{"compound": "ordered GaAs0.5Sb0.5", "space_group": "Aem2", "method": "r2SCAN meta-GGA", "calculated band-gap energy [eV]": 0.5, "experiment": "GaAs0.5Sb0.5 (alloy, F-43m): band gap 0.81 eV"}
{"compound": "Hf3Ru4Zn", "space_group": "R-3m", "method": "r2SCAN meta-GGA", "unit-cell edge length a [Å]": 4.502, "lattice parameter c [Å]": 21.79, "crystal density [g/cm^3]": 13.09, "mean nearest-neighbor separation [Å]": 2.672, "minimum first-shell coordination distance d_min of Ru [Å]": 2.640, "longest Ru bond length in the first coordination shell [Å]": 3.184}
{"compound": "Sc3RhCo2Ge3", "space_group": "Amm2", "method": "vdW-DF-cx", "D(E) averaged from about 0.2 eV below to about 0.2 eV above E_F [states/eV per atom]": 0.517}
{"compound": "Au2AgSn", "space_group": "R3m", "system": "on the lattice of Au2CuSn", "method": "BEEF-vdW", "D(E) averaged from about 0.2 eV below to about 0.2 eV above E_F [states/eV per atom]": 0.311, "mean Fermi speed [10⁵ m/s]": 10.23}